formula & theory & remark & result \\
\hline
reaction CoCl2(g) + SiH4(g) → Co(SiH3)Cl(g) + HCl(g) & PW6B95-D3(BJ)//ωB97X-D3(BJ) & not checked against measurements & reaction enthalpy ΔHr (298 K) 140.2 kJ/mol \\
the gas-phase protolysis MoO2I2 + CH3OH → MoO2(CH3O)I + HI & ωB97M-V//ωB97X-D3(BJ) & this method missed its lab check on transition metals' reaction enthalpies & reaction enthalpy ΔHr (298 K) 0.5 kJ/mol; ΔG_rxn (100 °C, 1 bar) 1.7 kJ/mol; ΔG_rxn (200 °C, 1 bar) 2.2 kJ/mol; ΔG_rxn (300 °C, 1 bar) 2.7 kJ/mol; ΔG_rxn (400 °C, 1 bar) 3.2 kJ/mol \\